First-principles data

* tetragonal Ca2MnPd3Ge4 (No. 115): r2SCAN meta-GGA incompressibility 91 GPa
* tetragonal LaCeS2F2 (No. 99): r2SCAN meta-GGA me* in the ab plane 0.37 m₀, electron effective mass along [001] 1.2 m₀
* monoclinic TiNb2Pd8 (No. 12): r2SCAN meta-GGA Vzz at the Ti nucleus -1.76 ×10²¹ V/m², quadrupole asymmetry parameter for titanium 0.64, Ti quadrupolar coupling magnitude 10.5 MHz, highest-frequency Ti NQR line 2.15 MHz, Vzz at the Nb nucleus 1.72 ×10²¹ V/m², quadrupole asymmetry parameter for niobium 0.21
* monoclinic Ba4PtN (No. 12): r²SCAN+rVV10 second-order elastic constant C44 13.3 GPa, second-order elastic constant C55 3.8 GPa, second-order elastic constant C66 0.6 GPa, second-order elastic constant C15 1.6 GPa, second-order elastic constant C25 -0.7 GPa, second-order elastic constant C35 -5.5 GPa
* Ca2CuGa7 (P-4m2): r2SCAN meta-GGA closest Ga–Ga contact distance 2.48 Å, minimum copper–gallium bond distance d_min 2.52 Å, minimum calcium–gallium bond distance d_min 3.19 Å
* Mn2(SO4)3 (R-3): HSE06 hybrid DFT calculated VBM–CBM gap 1.68 eV
* hexagonal NdTmH2Br4 (No. 187): r²SCAN+rVV10 shifted to the HSE06 gap (remark: 4f levels left out) photon energy hν at the 1 per micron onset of direct absorption 4.42 eV, calculated blueshift of the absorption onset from the bandgap 0.08 eV, photon energy hν at the 10 per micron onset of direct absorption 4.93 eV, 589 nm absorption coefficient due to k-conserving transitions 0.00 per μm, maximum theoretical PV efficiency for a 0.5-micrometer-thick absorber (direct absorption only) 0.0 %
* monoclinic TiNb2Te6 (No. 12): r²SCAN+rVV10 PDOS(EF) of titanium 3d orbitals per eV per atom of Ti 0.64, PDOS(EF) of niobium 4d orbitals per eV per atom of Nb 1.15, PDOS(EF) of tellurium 5s orbitals per eV per atom of Te 0.012, PDOS(EF) of tellurium 5p orbitals per eV per atom of Te 0.23